Calculated properties

crystal & symmetry & theory & volume [Å³ per atom] \\
\hline
Na6OS2 & P-3m1 & r²SCAN+D4 & 18.2 \\